Calculated properties

Task: estimate the DFT-r2SCAN result for Pa2GeAsTe2 (space group P42/mmc).
Answer: heat of formation -1.0 eV atom⁻¹